rhombohedral MoRu3Si4 [R3]
functional: DFT-PBEsol
bulk modulus: 232 GPa

tetragonal CaPt2Sn [P4/mmm]
functional: PET-OMat-S (machine-learned potential)
bulk modulus: 104 GPa

rhombohedral SrSc2HfO6 [R-3]
functional: DFT-PBEsol
bulk modulus: 104 GPa

MgZr3Ti2 [P4/mmm]
functional: DFT-PBEsol
bulk modulus: 83 GPa

Sr2Mg2Zn3AgSi4 [Cm]
functional: PET-MAD-S 1.6 (machine-learned potential)
bulk modulus: 59 GPa

monoclinic Ba2SrPbPt2O6 [Cm]
functional: DFT-PBEsol
bulk modulus: 104 GPa

AlTlBiAsTe4 [P2/m]
functional: DFT-PBEsol
bulk modulus: 42 GPa

In4PAsSb2 [Pmm2]
functional: DFT-PBEsol
bulk modulus: 51 GPa

monoclinic CsRbMg3SiAs4 [P2]
functional: PET-OMat-S (machine-learned potential)
bulk modulus: 20 GPa

Sr5ZnO6 [C2/m]
functional: rigid-ion Morse (force field)
bulk modulus: 75 GPa

orthorhombic Cs4CuBr3 [Cmmm]
functional: DFT-PBEsol
bulk modulus: 11 GPa

tetragonal TaNi2B2 [I4/mmm]
functional: SevenNet-l3i5 (machine-learned potential)
bulk modulus: 263 GPa

In2BP3 [I-4m2]
functional: PET-OMAD-S (machine-learned potential)
bulk modulus: 85 GPa

AgIn5 [P4/mmm]
functional: MACE-MPA-0 (machine-learned potential)
bulk modulus: 37 GPa

tetragonal PdZnIn4 [P4/mmm]
functional: DFT-PBEsol
bulk modulus: 67 GPa

trigonal Zr2PtS3Se3 [P3m1]
functional: rVV10
bulk modulus: 41 GPa

orthorhombic NbMoAgAl5 [Pmm2]
functional: MACE-MPA-0 (machine-learned potential)
bulk modulus: 156 GPa

trigonal BaH2CdO2Cl2 [P3m1]
functional: DFT-PBEsol
bulk modulus: 42 GPa

tetragonal VPdGa2 [P4/mmm]
functional: PET-OMat-S (machine-learned potential)
bulk modulus: 137 GPa

monoclinic BaCaSn2Te4 [P2/m]
functional: PET-OMAD-S (machine-learned potential)
bulk modulus: 41 GPa

monoclinic Cs3Rb3H3Br2Cl [Cm]
functional: PET-MAD-S 1.6 (machine-learned potential)
bulk modulus: 11 GPa

tetragonal CaRhNiSi2 [I-4m2]
functional: HSEsol
bulk modulus: 133 GPa

hexagonal BaIn5 [P6/mmm]
functional: DFT-HSE06
bulk modulus: 33 GPa

orthorhombic Zr6Cr3IrPt2 [Cmmm]
functional: PET-OMat-S (machine-learned potential)
bulk modulus: 141 GPa

tetragonal Sr4GeSe5 [I4]
functional: DFT-PBEsol
bulk modulus: 44 GPa

tetragonal Ga4P2AsSb [P-42m]
functional: DFT-r2SCAN
bulk modulus: 73 GPa

monoclinic MgPt2Si2 [C2/m]
functional: PET-OMAD-S (machine-learned potential)
bulk modulus: 136 GPa

tetragonal Ba2FeAuN [P4/mmm]
functional: SevenNet-0 (machine-learned potential)
bulk modulus: 32 GPa

hexagonal YNi3Au2 [P6/mmm]
functional: MACE-MPA-0 (machine-learned potential)
bulk modulus: 138 GPa

hexagonal Ca4Ta2O9 [P6_3/m]
functional: SevenNet-l3i5 (machine-learned potential)
bulk modulus: 98 GPa

BaAg2Ga [R-3m]
functional: SevenNet-l3i5 (machine-learned potential)
bulk modulus: 46 GPa

orthorhombic SrCaN12 [F222]
functional: rev-vdW-DF2
bulk modulus: 45 GPa